Ag3Sn (Pmmn), D0a structure, axes b < c < a, in shear on (010) along [100], other stresses relaxed / r2SCAN meta-GGA / linear-elastic shear modulus 32 GPa
Ni3Sn4 (C2/m), Ni3Sn4-type structure, axes b < c < a, β = 105°, in shear on (010) along [001], other stresses relaxed / r2SCAN meta-GGA / linear-elastic shear modulus 60 GPa